First-principles data

According to rev-vdW-DF2, the H penetration TS at NiSi(111) (Ni/Si-terminated) (axes b < a < c, 1.3 H atoms/nm², between its most stable site on the surface and that up to 2.15 Å deep) has a largest displacement of a host atom of 0.31 Å and a strain energy of the host lattice of 0.22 eV. At the rev-vdW-DF2 level, subsurface N_i in Rh(110) (most stable subsurface site within 2.15 Å of the surface, 1.6 N per nm²) shows a largest displacement of a host atom of 0.89 Å and a strain energy of the host lattice of 1.32 eV.